compound & space group & system & method & density of states within about 0.4 eV of the Fermi level [states/eV per atom] \\
\hline
LuPdSn & P31m & $\mathrm{Hf_{Lu}}$ defect, substitution level 1/9 & HISS & 0.267 \\